First-principles data

## CaAg6In6 (space group C2/m), neutral C interstitial (C_i), supercell size: 26 atoms, reference: pure elements
DFT (r2SCAN) results
energy of formation: 3.32 eV

## VRu2Zn (space group Fm-3m), neutral Ru-on-Zn antisite, 32-atom cell, from the pure elements
DFT-PBEsol results
energy of formation: 0.94 eV

## ordered Si0.5Ge0.5 (space group R3), neutral vacancy on the Ge sublattice (V_Ge) (next to 2 Ge and 2 Si), 32-atom host supercell, Ge-rich regime
r2SCAN+rVV10 results
energy of formation: 1.84 eV

## Sr3Mg2 (space group P4/mmm), neutral vacancy on the Sr sublattice (V_Sr) (site 3 of 4), 40-atom host supercell, Mg-rich regime
SevenNet-0 (machine-learned potential) results
energy of formation: 0.98 eV

## CaScCuS2Te (space group Cmcm), neutral Te-on-S antisite, 36-atom cell, from the pure elements
GAM results
remark: doubtful: it includes the strain energy of another functional's geometry
energy of formation: 1.37 eV

## MnWN2 (space group P63/mmc), neutral vacancy on the N sublattice (V_N), supercell size: 32 atoms, reference: pure elements
MACE-MPA-0 (machine-learned potential) results
energy of formation: 1.33 eV

## CuRhF6 (space group R-3), neutral H interstitial (H_i), supercell size: 32 atoms, reference: pure elements
r2SCAN-L results
remark: doubtful: it includes the strain energy of another functional's geometry
energy of formation: -1.00 eV

## Sr2Au6Ge3 (space group P31m), neutral Au vacancy (3-fold site), 33-atom cell, from the pure elements
DFT-PBEsol results
remark: doubtful: a label or description may not fit the structure that was computed
energy of formation: 1.22 eV

## La2Pd3AuP4 (space group P-4m2), neutral P on the Au site (P_Au), supercell size: 40 atoms, reference: pure elements
SevenNet-0 (machine-learned potential) results
energy of formation: 0.13 eV

## ZrMoN2 (space group P-6m2), neutral native Mo interstitial (Mo_i), supercell size: 32 atoms, reference: pure elements
SevenNet-l3i5 (machine-learned potential) results
energy of formation: 2.25 eV

## Mg2CuAs2O8 (space group P-1), neutral vacancy on the Mg sublattice (V_Mg), supercell size: 26 atoms, reference: pure elements
r2SCAN+rVV10 results
remark: doubtful: it includes the strain energy of another functional's geometry
energy of formation: 9.05 eV

## RbNaCuP (space group P21/m), neutral Cu-on-Na antisite, 32-atom cell, from the pure elements
r2SCAN+D3(BJ)-ATM results
remark: doubtful: it includes the strain energy of another functional's geometry
energy of formation: 1.20 eV

## CdHg3Zn4Te8 (space group Pmm2), neutral Te vacancy (next to 4 Zn), 32-atom cell, from the pure elements
DFT-PBEsol results
energy of formation: 3.20 eV

## Cs2Cd2SPo2 (space group C2/m), neutral vacancy on the Cd sublattice (V_Cd), supercell size: 28 atoms, reference: pure elements
DFT-PBEsol results
energy of formation: 2.41 eV

## BaPtAl6 (space group P4/mmm), neutral native Al interstitial (Al_i), supercell size: 32 atoms, reference: pure elements
MS1 results
remark: doubtful: it includes the strain energy of another functional's geometry
energy of formation: 0.85 eV

## HfRh2Ga (space group I4/mmm), neutral vacancy on the Rh sublattice (V_Rh), supercell size: 32 atoms, reference: pure elements
hybrid DFT (HSE06) results
remark: doubtful: it includes the strain energy of another functional's geometry
energy of formation: 2.79 eV